HSE06-D3(BJ)//r²SCAN+rVV10 with a ωB97M-V cluster correction gives the etch step (*O)3Si(CF3) + HF(g) + H2O(g) → (*O)2SiF(CF3) + *OH + H2O(g) (HF breaking the Si-O back bond, with H2O as the proton's relay) on α-cristobalite SiO2(101) surface with 4.9 single silanols/nm² (periodic slab with a lateral area of 1.63 nm²) (remark: r2SCAN+rVV10 missed its lab check on barriers; a lower path may exist; the product is barely a minimum; the saddle may be that of another motion) an E_a,rev (from adsorbed products) of 0.01 eV.
ωB97M-V//r²SCAN+rVV10 predicts that the etch step (*Si)2(*SiH)SiF + HF(g) + H2O(g) → (*Si)(*SiH)SiF2 + *SiH + H2O(g) (HF breaking the Si-Si back bond, with H2O as the proton's relay) on Si(100)-(2×1):H with one H on each dimer atom (lateral cell area of 1.18 nm²) (remark: r2SCAN+rVV10 missed its lab check on barriers; a higher saddle may lie on the way; the saddle covers only a later part of the step; the saddle covers only part of the step) has a reverse activation barrier relative to the adsorbed products of 1.85 eV.
rev-vdW-DF2//r²SCAN+rVV10 predicts that the reaction SiH3* + H* → SiH2* + H2(g) (elimination from an adsorbed fragment; the group's H leaves with the other site's H) at neighbouring atoms of two dimers in one row (Ge-SiH3 and Ge-H) on H-terminated Ge(001)-(2×1) except at the reaction site (2.56 nm² slab cell) (remark: not checked against measurements; may be too high, as the path was followed without spin; the path's product lies well above the lowest) has an E_a,rev (from adsorbed products) of 0.41 eV.
HSE06-D3(BJ)//r²SCAN+rVV10 gives the etch step (*Ge)SiCl3 → *GeCl + SiCl2(g) (SiCl2 leaving; once the site has reacted with 2 Cl2) on Si0.5Ge0.5(100)-(2×1), with one Cl on each dimer atom (at the Si that starts bonded to Cl at 2.07, Cl at 2.07, Cl at 2.08, Cl at 2.69 and Ge at 2.55 Å, whose 2.07 Å bond breaks, whose 2.55 Å bond breaks, 1.22 nm² cell) (remark: r2SCAN+rVV10 missed its lab check on barriers; includes the strain of a crowded layer; may include the relief of strain in an etched pit; one random arrangement of the alloy; other bonds change too) an E_a,rev (from adsorbed products) of 0.23 eV.
HISS gives a C dangling bond back-bonded to three Si atoms near the Al2O3/4H-SiC(0001) interface (1.0 Å into the 4H-SiC from interface 2, the C face, (000-1), of 4H-SiC against Al2O3, total charge +1, reaction: C-H → bare C + H in a nearby bond) (remark: one path at one site in one model; the products have a lower arrangement; the same calculation in HSE06 missed its lab check) an activation energy for the reverse reaction, E_a,r of 2.20 eV and an E_FS − E_IS of 0.61 eV.
rev-vdW-DF2//r²SCAN+rVV10 gives the etch step *WCl3 + *Cl → WCl4(g) (the W is an adatom, and takes Cl from the terrace) on W(110) with 3.5 Cl/nm² on the terrace (lateral cell area of 1.13 nm²) (remark: not checked against measurements; a higher saddle may lie on the way; a structure isn't fully relaxed) a reverse activation barrier relative to the adsorbed products of 0.11 eV.
RPBE//r²SCAN+rVV10 gives the reaction H* + H* → H2(g) (recombinative desorption) at two neighbouring atoms of a step's edge (C-H and C-H) on 4H-SiC(0001) with bilayer steps and an adsorbed H layer (2.62 nm² slab cell) (remark: r2SCAN+rVV10 missed its lab check on barriers; a higher saddle may lie on the way; a spin crossing wasn't calculated; its electronic state is in doubt; the saddle covers only part of the step) an E_a,rev (from adsorbed products) of 0.56 eV.
RPBE//r²SCAN+rVV10 gives the etch step *Al + *OH + HBr(g) → *Al-Br + H2O(g) (HBr turning OH into H2O) on AlN(0001) face with θ_OH = 3/4 and θ_H2O = 1/4 on the topmost Al sites (periodic slab with a lateral area of 1.00 nm²) (remark: not checked against measurements; a higher saddle may lie on the way; other bonds change too; the polar slab has an unscreened field; the saddle covers only a later part of the step; the saddle covers only part of the step; the saddle may be that of another motion; the surface is metastable, as it has a lower form) an E_a,rev (from adsorbed products) of -0.32 eV.